{"compound": "Zn₂SSe", "space_group": "I-42m, #121", "system": "P substituting for S (site 2 of 2), 12.5% P", "method": "DFT (LDA)", "remark": "doubtful", "net spin moment of the cell [μB]": 0.320, "largest spin moment on one atom [μB]": 0.131}
{"compound": "BiSbTe₃", "system": "neutral Bi on the Te site (next to 3 Bi and 3 Sb) in a sheet, 20-atom cell", "method": "PBE+D3(BJ)", "work function [eV]": 5.0}
{"compound": "Cu₂BaAs₂", "space_group": "I4/mmm, #139", "system": "Sn substituting for As, 1 in 10", "method": "DFT-r2SCAN", "substitution energy [eV]": 0.7}
{"compound": "(110) AlAs surface", "system": "10.1 Å film", "method": "DFT-PBE", "mean distance to the nearest neighbour [Å]": 2.464, "distance between the film's outermost nuclei [Å]": 8.549, "shortest distance between two atoms [Å]": 2.442}
{"compound": "rock salt HfC", "system": "O substituting for C, 1 in 16", "method": "DFT (LDA)", "density of states within about 0.4 eV of the Fermi level [states/eV per atom]": 0.172}
{"compound": "(11-20) Cd₄MgSe₅ surface", "space_group": "R3m, #160", "system": "6.5 Å film", "method": "DFT-PBE", "mean distance to the nearest neighbour [Å]": 2.609, "distance between the film's outermost nuclei [Å]": 4.732, "shortest distance between two atoms [Å]": 2.530}
{"compound": "TaTiC2", "space_group": "P4/mmm", "system": "(110) surface, 6.6 Å film", "method": "DFT-PBEsol", "mean distance to the nearest neighbour [Å]": 2.129, "distance between the film's outermost nuclei [Å]": 4.489, "shortest distance between two atoms [Å]": 2.070}
{"compound": "AlGaYN₃", "space_group": "Cm, #8", "method": "DFT-PBE", "static permittivity": 14}